First-principles data

One impact of a neutral 5 eV H atom on H-terminated Si(100)-(2×1) (one H per dimer atom) (θ = 0°, impact point 0.1 Å from the uppermost Si atom, impact parameter 0.58 Å to an H at +1.4 Å and 0.10 Å to an Si at 0 Å relative to the top, Ts = 0 K, depth positive below the highest host atom, negative above) was studied in r2SCAN molecular dynamics (remark: one trajectory, not a mean), where its instantaneous depth of the bombarding particle 0.3 fs into the trajectory equals -4.16 Å, its instantaneous depth of the bombarding particle 2.3 fs into the trajectory equals -3.53 Å, its instantaneous depth of the bombarding particle 4.4 fs into the trajectory equals -2.90 Å, its instantaneous depth of the bombarding particle 6.4 fs into the trajectory equals -2.27 Å, its instantaneous depth of the bombarding particle 8.7 fs into the trajectory equals -1.59 Å and its instantaneous depth of the bombarding particle 11.5 fs into the trajectory equals -1.05 Å.